r²SCAN+rVV10, from the elastic constants predicts that Tl3AsS3 (space group R3m) has a longitudinal sound velocity v_l (polycrystalline average) of 2.35 km/s, a polycrystalline shear wave velocity v_s of 1.18 km/s and a Debye characteristic temperature from elastic data of 132 K. r2SCAN gives the (331) facet of Na₂O (space group Fm3̄m) a γ_surf of 0.59 J/m2.